Simulation summary

Crystal	Space group	System	Functional	Result
Ti2AlC	P63/mmc	MAX-phase structure, in shear on (0001) along [1-100], other stresses relaxed	r²SCAN	d(Ti–Al) of the most stretched bond at shear strain γ = 11.5% 3.265 Å; d(Ti–Al) of the most stretched bond at shear strain γ = 12.2% 3.310 Å; d(Ti–Al) of the most stretched bond at shear strain γ = 12.7% 3.341 Å; d(Ti–Al) of the most stretched bond at shear strain γ = 13.1% 3.375 Å; d(Ti–Al) of the most stretched bond at shear strain γ = 14% 3.452 Å
Ti2AlN	P63/mmc	MAX-phase structure, in shear on (0001) along [2-1-10], other stresses relaxed	r²SCAN	d(Ti–Al) of the most stretched bond at shear strain γ = 0% 2.822 Å; d(Ti–Al) of the most stretched bond at shear strain γ = 1.4% 2.843 Å; d(Ti–Al) of the most stretched bond at shear strain γ = 3.5% 2.878 Å; d(Ti–Al) of the most stretched bond at shear strain γ = 7% 2.948 Å; d(Ti–Al) of the most stretched bond at shear strain γ = 10.5% 3.032 Å; d(Ti–Al) of the most stretched bond at shear strain γ = 12.2% 3.080 Å